Simulation summary

Calculations on an O vacancy near the interface of HfO2/SiO2 on Si(110) (1.9 Å into the amorphous SiO2 from interface 1, the upper (110) face of Si against SiO2, at a site bonded to 2 Si, Fermi level at the VBM of Si, against O2 molecules) with DFT (r2SCAN) (remark: one site in one model; a nearby site is lower; a lower state of another sort isn't counted; not checked against measurements) yield an E_f (q = +1) of 6.02 eV.

Calculations on interstitial oxygen near the interface of SiO2 with Si0.75Ge0.25(001) pseudomorphically strained to Si (7.0 Å into the Si0.75Ge0.25 from interface 2, bonded to 2 Si at charge 0, Fermi level at the VBM of Si0.75Ge0.25, against O2 molecules) with DFT (r2SCAN) (remark: one site in one model; not converged with the cell's size; not checked against measurements) yield an E_f (q = 0) of -2.91 eV.

With r2SCAN+rVV10//rev-vdW-DF2, we obtain for Al(CH3CH(CH2)CH3) adsorbed on Al-terminated Ni2Al3(10-11) (remark: the same calculation in rev-vdW-DF2 missed its lab check) a formation energy referenced to solid Al and gas-phase CH4 and H2 of 2.01 eV.

With optB88-vdW//rev-vdW-DF2, we obtain for Ni(CH2CHCH2) adsorbed on Si-terminated NiSi2(111) precovered with 7.8 Si per nm² (1.15 nm² cell) (remark: the same calculation in rev-vdW-DF2 missed its lab check on clean surfaces; the surface itself rearranges) a formation energy referenced to solid Ni and gas-phase CH4 and H2 of 1.88 eV and a ΔΔE_ads vs. clean surface (positive = weaker binding) of 0.22 eV.

With optB88-vdW//rev-vdW-DF2, we obtain for HCO adsorbed on Mo(110) precovered with 1.1 PhMe per nm² (1.75 nm² cell) (remark: the same calculation in rev-vdW-DF2 missed its lab check on clean surfaces) a formation energy referenced to gas-phase CH4, H2O and H2 of 0.15 eV.

With rev-vdW-DF2, we obtain for atomic H adsorbed on Al/Ni-terminated NiAl(110) precovered with 11.0 H per nm² (1.64 nm² cell) (remark: this method missed its lab check on clean surfaces) an E_form (ref. H2(g)) of -0.01 eV.

With DFT (r2SCAN), we obtain for interstitial F in amorphous Ga-Zn oxide (Ga:Zn = 1:1) (at a site where it rests at charge -1 as a fluoride ion, with F bonded to Zn at 2.07 Å, Zn at 2.11 Å, Zn at 2.27 Å, Fermi level at the conduction band minimum, against ½F2) (remark: a learned potential made the glass; not checked against measurements; one site in one model) an E_f (q = -1) of -3.50 eV.

Calculations on a missing In atom near the interface of Al2O3 on In0.5Ga0.5As(001) terminated by cations (0.3 Å into the In0.5Ga0.5As from interface 2, the lower cation-terminated (001) face of In0.5Ga0.5As against Al2O3, at a site bonded to 2 As + 3 O, Fermi level at the VBM of In0.5Ga0.5As, against tetragonal In) with HISS (remark: one site in one model; the defect moves or rebonds away from this site; includes a wider rearrangement of the stack; not converged with the cell's size; a hybrid's energy for a metal is a doubtful reference; not checked against measurements) yield an E_f (q = +1) of 2.38 eV.

Calculations on interstitial hydrogen in amorphous tin zinc oxide (Sn:Zn = 2:1) (averaged over sites, Fermi level at E_C, chemical potential from ½H2) with hybrid DFT (HSE06) (remark: a learned potential made the glass; not checked against measurements; some of its traps are shallow in r2SCAN, and may ionise in a larger cell) yield an E_f (q = -1) of 0.45 eV.

Calculations on Al(CH3)* on Al-terminated D0₂₃ (tI16) ZrAl3(110) with r2SCAN+rVV10//rev-vdW-DF2 (remark: the same calculation in rev-vdW-DF2 missed its lab check) yield a formation energy referenced to solid Al and gas-phase CH4 and H2 of 0.13 eV.

With r2SCAN+rVV10//rev-vdW-DF2, we obtain for adsorbed SiFN(CH3)2 on Si-terminated Mo5Si3(110) (remark: the same calculation in rev-vdW-DF2 missed its lab check) a ΔE_form against gas-phase CH4, NH3, SiH4, HF and H2 of -0.74 eV.

Calculations on a Si vacancy near the SiO2/Si(001) interface (model 3) (distance to interface 1: 4.9 Å, within Si, site coordination: 4 Si, Fermi level: Si VBM, reference phase: Si) with HISS (remark: one site in one model; a nearby site is lower; a lower state of another sort isn't counted; a broken-symmetry spin state; not checked against measurements) yield an E_f (q = 0) of 4.07 eV.

Calculations on cyclo[CCH2CHCHCHCH2CH2CH] adsorbed on Al/Cu-terminated θ-CuAl2(101) with r2SCAN+rVV10//rev-vdW-DF2 (remark: the same calculation in rev-vdW-DF2 missed its lab check) yield a formation energy ΔE_f with respect to gaseous CH4 and H2 of 8.78 eV.

With hybrid DFT (HSE06), we obtain for V_O near the orthorhombic Hf0.5Zr0.5O2(100)/amorphous Al2O3 interface (5.1 Å into the amorphous Al2O3 from interface 2, at a site bonded to 3 Al, Fermi level at the VBM of orthorhombic Hf0.5Zr0.5O2, against O2 molecules) (remark: one site in one model; not checked against measurements) an E_f (q = +1) of 3.24 eV and an E_f (q = 0) of 6.43 eV.

With HISS, we obtain for interstitial hydrogen close to the interface between HfO2 and GaAs(110) (6.2 Å into the GaAs from interface 2, the lower (110) face of GaAs against HfO2, bonded to 1 As + 1 Ga at charge +1, bonded to 1 Ga at charge -1, Fermi level at the VBM of GaAs, against H2 molecules) (remark: one site in one model; its depth differs with its charge; not checked against measurements) an E_f (q = +1) of 0.62 eV.

With r2SCAN+rVV10//rev-vdW-DF2, we obtain for W(CH3)(CH) adsorbed on the W (110) facet (remark: the same calculation in rev-vdW-DF2 missed its lab check) a formation energy referenced to solid W and gas-phase CH4 and H2 of 1.09 eV.

With hybrid DFT (HSE06), we obtain for interstitial hydrogen near the interface between amorphous ZrO2 and the underlying amorphous Al2O3 (host a-ZrO2, depth from interface 2: 1.9 Å, bonded neighbors: 1 O at q = +1, 2 Zr at q = -1, Fermi level: VBM of a-ZrO2, reservoir: H2 molecules) (remark: one site in one model; the H stays a proton, with its electrons on the stack's own atoms; not checked against measurements) an E_f (q = 0) of 0.71 eV.

Calculations on OC(O)CC(O)O adsorbed on Ir(100) with optB88-vdW//rev-vdW-DF2 (remark: the same calculation in rev-vdW-DF2 missed its lab check) yield a formation energy referenced to gas-phase H2O, CH4 and H2 of 4.27 eV.

With r2SCAN+rVV10//rev-vdW-DF2, we obtain for Zn(C2H5) adsorbed on the Pt (111) facet (remark: the same calculation in rev-vdW-DF2 missed its lab check) a formation energy referenced to solid Zn and gas-phase CH4 and H2 of 0.21 eV.

With r2SCAN+rVV10//rev-vdW-DF2, we obtain for (CH3)3CN/Al3Ta(110) (Al-terminated, Al precoverage 17.2 nm⁻²) (slab cell with a surface area of 1.4 nm²) (remark: the same calculation in rev-vdW-DF2 missed its lab check on clean surfaces) a formation energy referenced to gas-phase CH4, NH3 and H2 of 1.59 eV and a ΔΔE_ads vs. clean surface (positive = weaker binding) of -0.33 eV.

With hybrid DFT (HSE06), we obtain for H interstitial in 2:1:3 (In:Ga:Zn) amorphous In-Ga-Zn oxide (mean over 5 sites with 1 In + 1 Zn around the site, Fermi level at the conduction band minimum, against ½H2) (remark: a learned potential made the glass; not checked against measurements) a formation energy in charge state -1 (hydride configurations only for charge -1) of 1.09 eV.

With optB88-vdW//rev-vdW-DF2, we obtain for the I-precovered (5.6 atoms/nm²) Si termination of tetragonal MoSi2(112) with one H adatom added (slab cell with a surface area of 1.24 nm²) (remark: the same calculation in rev-vdW-DF2 missed its lab check on clean surfaces; the surface itself rearranges; the search may have missed a lower arrangement of the layer) an E_form (ref. H2(g)) of -0.16 eV and a ΔΔE_ads vs. clean surface (positive = weaker binding) of 0.38 eV.

With hybrid DFT (HSE06), we obtain for near-interfacial O_i defect in a SiO2/Si3N4 stack (position 1.4 Å into a-Si3N4 from interface 2, 2 Si nearest neighbours at charge +2, 2 Si nearest neighbours at charge -2, E_F at the top of the a-Si3N4 valence band, chemical potential set by O2 molecules) (remark: one site in one model; includes a wider rearrangement of the stack; the defect moves or rebonds away from this site; not converged with the cell's size; its depth differs with its charge; not checked against measurements) an E_f (q = +2) of -1.05 eV.

Calculations on gallium substituting for aluminum near the interface of amorphous Al2O3 on amorphous In3GaZn2O8 (0.3 Å into the amorphous In3GaZn2O8 from interface 1, at a site bonded to 5 O, Fermi level at the VBM of amorphous In3GaZn2O8, against α-Ga and fcc Al) with DFT (r2SCAN) (remark: one site in one model; not checked against measurements) yield an E_f (q = 0) of 2.93 eV.